Calculated properties

Calculations on tetragonal Ga2AgPd (#123) (on the lattice of PdCuGa2) with mBEEF yield a density of states within about 0.2 eV of the Fermi level of 0.238 states/eV per atom and a mean Fermi velocity of 10.35 10⁵ m/s.

Calculations on cubic Cu4AgTa (#216) with SCAN+rVV10 yield a density of states within about 0.2 eV of the Fermi level of 0.215 states/eV per atom.